[TM] MoNb6Pd [I4/mmm]: V/N = 17.1 Å³ per atom
[DFT (r2SCAN)] Ag2SnSTeSe [Cc]: largest normal-mode wavenumber at the simulation cell's Brillouin-zone center = 286.2 cm⁻¹, mixing enthalpy with respect to Cmc21 Ag2SnSSe2 and Cmc21 Ag2SnSTe2 = 1.789 meV/atom